First-principles data

[Stillinger-Weber (force field)] Hg3Se2Te in #156: elastic stiffness coefficient c44 = 15.30 GPa, Hill-averaged Poisson ratio = 0.344, isotropic aggregate VP = 2.909 km/s, polycrystalline shear wave velocity = 1.419 km/s, θD^el = 152.8 K
[GGA-PBEsol] LaRu2GeAs in #107: lowest zone-centre optic mode frequency (negative when imaginary) = 110.3 cm⁻¹, ρph(300 K) in the ab plane = 42.61 μΩ·cm, phonon-induced electrical resistivity in the c direction at 300 K = 12.96 μΩ·cm, EPC constant λ = 0.327, electron mean free path λ (300 K) = 7.194 nm
[HSE12] In5As3S2O in Pmm2: electron effective mass = 0.12 m₀
[rVV10] ordered GaSi0.75Ge0.25Te in #8: mean atomic volume = 27.9 Å³/atom
[r²SCAN] HfZr2Co3Zn3In3 in #44, +1% biaxial strain in the (001) plane: first-shell Hf bond distance (max.) = 2.742 Å, strain perpendicular to the (001) plane = -1.407 %
[GAM] SnPbSi4C2Ge4 in #8: DOS within ~0.4 eV of EF = 0.055 states/eV per atom
[PET-OMAD-S (machine-learned potential)] Rb2TeO3 in #150 (remark: without LO-TO splitting): highest phonon wavenumber at q = 0 (without LO–TO splitting) = 734 cm⁻¹
[HSEsol] Sr2TiNbO6 in #87, +3% uniaxial strain along [110], other dimensions held: DOS within ~0.2 eV of EF = 0.194 states/eV per atom
[GGA-PBEsol] RbAu3Si in R3m, +1% biaxial strain in the (11-20) plane: mean atomic volume = 22.9 Å³/atom
[rVV10] NbTe2Br2 in #2, +1.5% biaxial strain in the (001) plane: mean atomic volume = 30.6 Å³/atom
[PBEsol+D3(BJ)] RbKCaH4 in I4mm: incompressibility = 22 GPa
[PET-OMat-S (machine-learned potential)] YAgSSe in #35, +1.5% uniaxial strain along [010]: E_strain = 1.314 meV per atom, uniaxial normal stress (compression negative) = 1.190 GPa
[GGA-PBEsol] LaY4Ta2O12 in #8: incompressibility = 159 GPa
[r²SCAN] LaAg in #221, on the lattice of LaIn (remark: without LO-TO splitting): highest phonon wavenumber at q = 0 (without LO–TO splitting) = 72 cm⁻¹
[DFT-LDA] BaLaAg2Sb2 in P-3m1: DOS within ~0.2 eV of EF = 0.589 states/eV per atom
[r²SCAN+D4] InGaN2 in Cm: mean atomic volume = 13.3 Å³/atom